When MnCo4Al3 (Pmmm, no. 47) is calculated with r²SCAN, the formation energy per atom is -0.4 eV per atom. We ran r²SCAN+rVV10 on Ge3As2Se3 (P1) and found that its formation energy per atom is -0.2 eV per atom. We ran r²SCAN on SrCaNd2Co4 (Pm, no. 6) and found that its formation energy per atom is 0.0 eV per atom. We ran r²SCAN on cubic hafnium oxide (Fm-3m, no. 225) and found that its formation energy per atom is -3.7 eV per atom. Experiment gives HfO2 (phase not stated) a formation enthalpy of -1120 kJ/mol (298 K). When CuAuCrO5 (P21/m, no. 11) is calculated with r²SCAN+U, the formation energy per atom is -1.0 eV per atom. When ScFePt2 (I4/mmm) is calculated with r²SCAN, the formation energy per atom is -0.8 eV per atom. When Ag3Sn6As (P21/m) is calculated with r²SCAN, the formation energy per atom is 0.1 eV per atom. We ran r²SCAN on Al2C (R-3) and found that its formation energy per atom is -0.1 eV per atom. We ran r²SCAN on Nb8Ge (Fmmm, no. 69) and found that its formation energy per atom is -0.1 eV per atom. We ran r²SCAN on ZnPtS2 (P42/mmc, no. 131) and found that its formation energy per atom is -0.7 eV per atom. When BaNiTe3 (P21/m, no. 11) is calculated with r²SCAN+rVV10, the formation energy per atom is -0.9 eV per atom. When Cs5KAsI3 (P1, no. 1) (non-spin-polarized) is calculated with r²SCAN, the formation energy per atom is -1.2 eV per atom.